First-principles data

In2SeI4 (I4/mmm)
functional: DFT (LDA)
formation enthalpy: -0.49 eV atom⁻¹